First-principles data

When Cr_Ga in ordered In0.75Ga0.25P in P-43m is calculated with the study of a defect (r²SCAN, against HSE06's band edges), the defect's formation energy in mid-gap, under the growth that favours it is 1.50 eV.

When Na_i in Ba5Sc6O14 in Cmc2_1 is calculated with the study of a defect (r²SCAN, against HSE06's band edges), the defect's formation energy in mid-gap, under the growth that favours it is -0.82 eV and the interstitial's formation energy in mid-gap, from its element is -0.82 eV.

When Co_i in ordered CuGa0.5Al0.5S2 in I-4 is calculated with the study of a defect (r²SCAN, against HSE06's band edges), the defect's formation energy in mid-gap, under the growth that favours it is 2.37 eV and the interstitial's formation energy in mid-gap, from its element is 2.37 eV.

We ran the study of a defect (r²SCAN, against HSE06's band edges, with one trapped carrier's self-interaction removed) on interstitial Li in Zn2TiO4 in Imma and found that its defect's formation energy in mid-gap, under the growth that favours it is 0.35 eV and its interstitial's formation energy in mid-gap, from its element is -1.72 eV.

We ran the study of a defect (r²SCAN, against HSE06's band edges) on Ni_Sn in ordered CdSn0.5Si0.5P2 in I-4 and found that its defect's formation energy in mid-gap, under the growth that favours it is 1.85 eV and its defect's formation energy in mid-gap on its cheapest site, under the growth that favours it is 1.85 eV.

When Pd_Hf in monoclinic HfO2 is calculated with the study of a defect (r²SCAN, against HSE06's band edges), the defect's formation energy in mid-gap, under the growth that favours it is 1.47 eV.

We ran the study of a defect (r²SCAN+rVV10, against HSE06's band edges) on Co_i in BaGa2Sb2 in Pnma and found that its defect's formation energy in mid-gap, under the growth that favours it is 1.69 eV and its interstitial's formation energy in mid-gap, from its element is 1.56 eV.

We ran the study of a defect (r²SCAN+rVV10, against HSE06's band edges) on H_i in K2AuSb in Cmcm and found that its defect's formation energy in mid-gap, under the growth that favours it is 1.48 eV.